Calculated properties

monoclinic WPt2Ni2 (#12) by SevenNet-0 (machine-learned potential) (remark: doubtful: it relaxed to a cell whose proportions differ from the given one's by over 8%; without LO-TO splitting) -> top optical phonon 211 cm-1